Calculated properties

Formula & Method & Result \\
\hline
GaP(110)/AgInTe2(110) stack & r2SCAN+rVV10 with HSE06 band edges & ΔEv (GaP relative to AgInTe2) 0.02 eV; ΔEc (GaP relative to AgInTe2) 1.44 eV \\
SrTiO3(100)/Cu2ZnGeSe4(001) stack & r2SCAN+rVV10 with HSE06 band edges & ΔEv (SrTiO3 relative to Cu2ZnGeSe4) -1.92 eV; ΔEc (SrTiO3 relative to Cu2ZnGeSe4) 0.62 eV \\